Simulation summary

| Formula | Space group | System | Theory | Remark | Largest principal electron effective mass (G₀W₀) [m_0] |
|---|---|---|---|---|---|
| Ca<sub>10</sub>InNb<sub>5</sub>O<sub>24</sub> | P-1, No. 2 | start: r²SCAN, carriers: electrons | G0W0 from r2SCAN | or more | 50 |
| monoclinic aluminum niobate | C2/m, No. 12 | - | G0W0 from r2SCAN | or more | 50 |
| potassium tetratitanate (K<sub>2</sub>Ti<sub>4</sub>O<sub>9</sub>) | C2/m, No. 12 | - | G0W0 from r2SCAN | or more | 50 |